IrSi₂Ti [Pmn2₁] / r2SCAN-L / density of states within about 0.2 eV of the Fermi energy 0.506 states/eV per atom
Ir₇Rh [Fm3̄m] / r2SCAN / density of states within about 0.2 eV of the Fermi energy 0.933 states/eV per atom
ordered NiGa₀.₅Al₀.₅ [P6₃/mmc] / LDA / density of states within about 0.2 eV of the Fermi energy 0.449 states/eV per atom
InTa₃ [P4/mmm] / HSE06 / density of states within about 0.2 eV of the Fermi energy 0.380 states/eV per atom / average vF 5.474 10⁵ m/s
Sr2CuO3 [Immm], +1% uniaxial strain along [001] / r2SCAN / density of states within about 0.2 eV of the Fermi energy 0.117 states/eV per atom / strain energy 0.783 meV per atom / longitudinal stress in uniaxial tension (+) or compression (−) 1.718 GPa
HfN₃NbTi [I4mm], at 3 GPa / OFR2 / density of states within about 0.2 eV of the Fermi energy 0.335 states/eV per atom
tungsten digermanide [I4/mmm], -0.5% uniaxial strain along [110] / optB88-vdW / density of states within about 0.2 eV of the Fermi energy 0.324 states/eV per atom / average vF 4.518 10⁵ m/s / strain energy 0.388 meV per atom / longitudinal stress in uniaxial tension (+) or compression (−) -1.655 GPa
GaTi₃Zn₂ [P4/mmm] / HSEsol / density of states within about 0.2 eV of the Fermi energy 0.671 states/eV per atom